DFT results

r2SCAN meta-GGA run on Ca2NiAg (Pmma) finished: calculated bandgap energy = 0.00 eV
r²SCAN+rVV10 run on VY₂Te₅ (C2/m, no. 12) finished: calculated bandgap energy = 0.00 eV
HSE06 hybrid DFT run on GaInCu₂Se₄ (I-4, no. 82) finished: calculated bandgap energy = 1.08 eV
r²SCAN+rVV10 run on SnCu₂PS₄F (Cmc2₁, no. 36) finished: calculated bandgap energy = 1.28 eV
r²SCAN+rVV10 run on AuRhGe2S6 (C2/c) finished: calculated bandgap energy = 0.00 eV
r2SCAN meta-GGA run on CoLaGe (I4₁md, no. 109) finished: calculated bandgap energy = 0.00 eV
HSE06 hybrid DFT run on Bi₂₀Ag₉CrNa₁₀Cs₄₀ (P-1, no. 2) finished: calculated bandgap energy = 0.70 eV
HSE06 hybrid DFT run on SiPN₃ (Cc, no. 9) finished: calculated bandgap energy = 5.75 eV
r2SCAN meta-GGA run on Sr2ZrSe4 (P21/c) finished: calculated bandgap energy = 1.49 eV
DFT (PBEsol) run on praseodymium trihydride (C2/m, no. 12) (remark: 4f levels left out) finished: calculated bandgap energy = 0.90 eV
HSE06 hybrid DFT run on SiSe2 (Ibam) finished: calculated bandgap energy = 2.92 eV [measured: SiSe2 (phase not stated): band gap 2.4 eV]
r²SCAN+rVV10 run on Bi₃Pd₃Y (C2/m, no. 12) finished: calculated bandgap energy = 0.00 eV
r2SCAN meta-GGA run on CrGaMnCoN₄ (P4/nmm, no. 129) finished: calculated bandgap energy = 0.00 eV
r2SCAN meta-GGA run on Rh₂Y₃Sb₃ (I4/mmm, no. 139) finished: calculated bandgap energy = 0.00 eV
r2SCAN meta-GGA run on Pb₄Tl₂Cs₃ (Immm, no. 71) finished: calculated bandgap energy = 0.68 eV
HSE06 hybrid DFT run on Ge2ON2 (Pnma) finished: calculated bandgap energy = 2.38 eV
r2SCAN meta-GGA run on Sn₅ZnSr (I4/mmm, no. 139) finished: calculated bandgap energy = 0.00 eV
r2SCAN meta-GGA run on TiBaAs₂ (P2₁/m, no. 11) finished: calculated bandgap energy = 0.23 eV
HSE06 hybrid DFT run on Li2HgTe2 (I-42d) finished: calculated bandgap energy = 1.71 eV
r2SCAN meta-GGA run on ZnCo₂Ti (Fm-3m, no. 225) finished: calculated bandgap energy = 0.00 eV
HSE06 hybrid DFT run on Ca5Si6O17·6H2O (Cm) finished: calculated bandgap energy = 6.42 eV
HSE06 hybrid DFT run on Ca₄HfSi₄O₁₄·5H₂O (P1, no. 1) finished: calculated bandgap energy = 6.16 eV
r2SCAN meta-GGA run on Fe₈Mn₃Ho₃B₄ (P6/mmm, no. 191) (remark: 4f levels left out) finished: calculated bandgap energy = 0.00 eV
HSE06 hybrid DFT run on barium telluride (Immm, no. 71) finished: calculated bandgap energy = 1.71 eV
HSE06 hybrid DFT run on In2GaAlAs4 (I-4) finished: calculated bandgap energy = 1.18 eV
r2SCAN meta-GGA run on InTi4N5 (P-31m) finished: calculated bandgap energy = 0.00 eV
HSE06 hybrid DFT run on Sc₃LiRb₂S₆ (R3m, no. 160) finished: calculated bandgap energy = 1.24 eV
HSE06 hybrid DFT run on WSc₂N₄ (Fd-3m, no. 227) finished: calculated bandgap energy = 1.96 eV
r2SCAN meta-GGA run on GaZn₃N₃ (P2₁2₁2₁, no. 19) finished: calculated bandgap energy = 0.38 eV
r²SCAN+rVV10 run on La₃SrSbSe₄ (R3, no. 146) finished: calculated bandgap energy = 1.45 eV
HSE06 hybrid DFT run on BeCN2 (Cc) finished: calculated bandgap energy = 2.39 eV
r2SCAN meta-GGA run on AlSc₃N₄ (P-43m, no. 215) finished: calculated bandgap energy = 2.93 eV